DFT (PBEsol) gives cubic CoRuMnSi (space group F-43m) (remark: without LO-TO splitting) an ω_max(Γ) of 309 1/cm. DFT (PBEsol) gives tetragonal CoTi4Ge3 (space group I4/mcm) (remark: without LO-TO splitting) an ω_max(Γ) of 340 1/cm. PET-OMAD-S (machine-learned potential) predicts that orthorhombic AgPt5 (space group Cmmm) (remark: without LO-TO splitting) has an ω_max(Γ) of 201 1/cm. PET-OMAD-S (machine-learned potential) predicts that tetragonal Hg2SSe (space group I-42d) (remark: without LO-TO splitting) has an ω_max(Γ) of 259 1/cm.